DFT results

formula; system; functional; remark; shortest W–O bond length [Å]; W-O bond length (max) [Å]; W-W bond length (min) [Å]; longest W–W bond [Å]; surface–adsorbate W–O bond length [Å]
p(2×1)-O/W(110) (0.5 ML, threefold hollow); "surface W atom (bonded to 2 O and 10 W, and to O of the adsorbate; 1.1 Å below the adsorbate-free surface's top heavy atom) beside the adsorbed product of the step MeOH → OMe* + H* (MeOH dissociates at a bond to H), areal coverage of 0.88 per square nanometer"; r²SCAN+rVV10; the product may have lower forms; 2.03; 2.09; 2.69; 3.17; 2.23